{"formula": "chalcopyrite AgInTe₂", "case": "Ta_Ag, doped with 12.5% tantalum", "xc": "HSE06", "remark": "doubtful: the moment doesn't fit the electron count, so bands are partly filled on this k-mesh", "calculated energy gap between occupied and unoccupied states [eV]": 0.000, "total magnetization of the cell [μ_B]": 1.75, "maximum site-projected spin moment [μ_B]": 1.055}
{"formula": "InN", "sg": "F4̄3m, cubic", "case": "Nb_In, 1-in-16 replacement", "xc": "SOGGA", "calculated energy gap between occupied and unoccupied states [eV]": 0.000}